Pt2PdTe6(10-10) surface (P-31m), 12.1 Å thick film by DFT (PBEsol) -> surface energy σ 0.9 J m-2